Computed values

DFT-r2SCAN run on NbIrGa5 (P4/mmm), 10 GPa finished: volume = 15.4 Å³ per atom
DFT-HSE06 run on RhCu4Al5 (C2/m), under biaxial strain of +1.5% in the (010) plane finished: volume = 14.4 Å³ per atom
DFT-r2SCAN run on Ru2NiAgAl2 (P4mm), 5 GPa finished: volume = 13.2 Å³ per atom
PET-MAD-S 1.6 (machine-learned potential) run on Ca4Mg4Si3Ge (I4mm), under biaxial strain of +1% in the (001) plane finished: volume = 23.7 Å³ per atom